Calculated properties

Q: What does r2SCAN give for Ca2Zn7Ga (space group P-4m2)?
A: The position of the reflectivity dip is 400 nm and the reflectivity at the dip is 45 %.

Q: What does r2SCAN give for ThPt (space group Cmcm)?
A: The position of the reflectivity dip is 440 nm and the reflectivity at the dip is 37 %.

Q: What does r2SCAN give for La3Pt2Zn2Si4 (space group Immm)?
A: The position of the reflectivity dip is 690 nm and the reflectivity at the dip is 43 %.

Task: estimate the r2SCAN result for Ba<sub>2</sub>Sr<sub>3</sub>Ge<sub>3</sub>Si<sub>4</sub> (space group #189).
Answer: position of the reflectivity dip 630 nm and reflectivity at the dip 34 %

Task: estimate the r2SCAN result for SrSnSi (space group #12).
Answer: position of the reflectivity dip 720 nm and reflectivity at the dip 44 %

Q: What does r2SCAN give for Y<sub>6</sub>Al<sub>2</sub>C (space group #225)?
A: The position of the reflectivity dip is 500 nm and the reflectivity at the dip is 44 %.

Task: estimate the r2SCAN+rVV10 result for Y<sub>6</sub>ZnTe<sub>3</sub>Se<sub>2</sub> (space group #12).
Answer: position of the reflectivity dip 440 nm and reflectivity at the dip 25 %

Task: estimate the r2SCAN result for AuCdSb (space group F-43m).
Answer: position of the reflectivity dip 680 nm and reflectivity at the dip 48 %

Q: What does r2SCAN give for LaIr2Sn2 (space group I4/mmm)?
A: The position of the reflectivity dip is 700 nm and the reflectivity at the dip is 40 %.

Task: estimate the r2SCAN result for Zr<sub>5</sub>Ir<sub>2</sub>Bi<sub>2</sub> (space group #64).
Answer: position of the reflectivity dip 540 nm and reflectivity at the dip 45 %

Q: What does r2SCAN give for Ni<sub>3</sub>Al<sub>7</sub> (space group #229)?
A: The position of the reflectivity dip is 490 nm and the reflectivity at the dip is 55 %.

Task: estimate the r2SCAN result for SrPdAgSi<sub>2</sub> (space group #119).
Answer: position of the reflectivity dip 420 nm and reflectivity at the dip 32 %

Task: estimate the r2SCAN result for Mo<sub>2</sub>CrB<sub>2</sub> (space group #71).
Answer: position of the reflectivity dip 390 nm and reflectivity at the dip 46 %

Task: estimate the r2SCAN result for Sc3Pt2Zn3 (space group P-62m).
Answer: position of the reflectivity dip 620 nm and reflectivity at the dip 55 %

Task: estimate the r2SCAN result for Mn<sub>2</sub>Co<sub>6</sub>C (space group #225).
Answer: position of the reflectivity dip 650 nm and reflectivity at the dip 50 %

Task: estimate the r2SCAN result for SrTcMnP<sub>2</sub> (space group #119).
Answer: position of the reflectivity dip 400 nm and reflectivity at the dip 34 %

Q: What does r2SCAN give for Ti<sub>3</sub>Ge (space group #221)?
A: The position of the reflectivity dip is 670 nm and the reflectivity at the dip is 46 %.

Task: estimate the r2SCAN result for La<sub>4</sub>Rh<sub>2</sub>Pd (space group #122).
Answer: position of the reflectivity dip 460 nm and reflectivity at the dip 50 %

Q: What does r2SCAN give for Zr<sub>6</sub>Ir<sub>7</sub>Ga<sub>16</sub> (space group #225)?
A: The position of the reflectivity dip is 700 nm and the reflectivity at the dip is 46 %.

Q: What does r2SCAN give for NiCuZn<sub>5</sub> (space group #123)?
A: The position of the reflectivity dip is 520 nm and the reflectivity at the dip is 54 %.

Task: estimate the r2SCAN result for BaMgCu (space group P-62m).
Answer: position of the reflectivity dip 400 nm and reflectivity at the dip 43 %

Q: What does r2SCAN give for Ca<sub>2</sub>YGa<sub>4</sub> (space group #71)?
A: The position of the reflectivity dip is 390 nm and the reflectivity at the dip is 38 %.

Task: estimate the r2SCAN result for quaternary Heusler CrFeCoGa.
Answer: position of the reflectivity dip 430 nm and reflectivity at the dip 42 %

Task: estimate the r2SCAN result for La<sub>8</sub>Ir<sub>4</sub>Au (space group #166).
Answer: position of the reflectivity dip 520 nm and reflectivity at the dip 34 %

Task: estimate the r2SCAN result for NdNiP (space group #194).
Answer: position of the reflectivity dip 450 nm and reflectivity at the dip 29 %

Task: estimate the r2SCAN result for VCo<sub>5</sub>Ga<sub>2</sub> (space group #139).
Answer: position of the reflectivity dip 560 nm and reflectivity at the dip 56 %

Q: What does r2SCAN give for Zr<sub>3</sub>Bi (space group #11)?
A: The position of the reflectivity dip is 400 nm and the reflectivity at the dip is 47 %.

Task: estimate the r2SCAN result for MgZr5Ir6 (space group Immm).
Answer: position of the reflectivity dip 440 nm and reflectivity at the dip 46 %

Task: estimate the r2SCAN result for Mg<sub>2</sub>Pt<sub>3</sub>Sn<sub>2</sub> (space group #160).
Answer: position of the reflectivity dip 460 nm and reflectivity at the dip 38 %

Task: estimate the r2SCAN result for VMnSb (space group F-43m).
Answer: position of the reflectivity dip 530 nm and reflectivity at the dip 38 %

Task: estimate the r2SCAN result for lanthanum (La) (space group #191).
Answer: position of the reflectivity dip 690 nm and reflectivity at the dip 67 %

Q: What does r2SCAN give for LaAuSn (space group P63mc)?
A: The position of the reflectivity dip is 510 nm and the reflectivity at the dip is 47 %.